At the GGA-PBEsol level, Sn$_{3}$In (Pm$\bar{3}$m, #221) shows an average volume per atom of 26 Å³/atom.
According to GGA-PBE, β1-NiZn has a ρ$_{calc}$ of 8.552 g/cm³, an average nearest-neighbor distance ⟨d$_{NN}$⟩ of 2.523 Å, a cell length a of 2.709 Å, a unit cell dimension c of 3.282 Å and a d$_{min}$(Ni–any atom) of 2.523 Å. Measurements on it find a = 3.87 Å (L1_0, face-centred tetragonal cell).